Calculated properties

ωB97M-V//ωB97X-D3(BJ) gives the gas-phase dissociation SiMe(OEt) → SiMe + OEt (remark: not checked against measurements; a structure keeps a stray imaginary mode) a BDE at 0 K of 4.71 eV.

ωB97M-V//ωB97X-D3(BJ) predicts that H atom loss from gaseous SeH(CF₃) to form Se(CF₃) (remark: not checked against measurements) has a BDE at 0 K of 3.26 eV.

ωB97M-V//ωB97X-D3(BJ) gives the gas-phase dissociation GeCl2(C2H4) → GeCl2 + C2H4 (remark: not checked against measurements) a BDE at 0 K of 0.25 eV.

PBE0-D3(BJ)//ωB97X-D3(BJ) gives the gas-phase dissociation AsMe2(SMe) → AsMe2 + SMe (remark: not checked against measurements) a BDE at 0 K of 2.59 eV.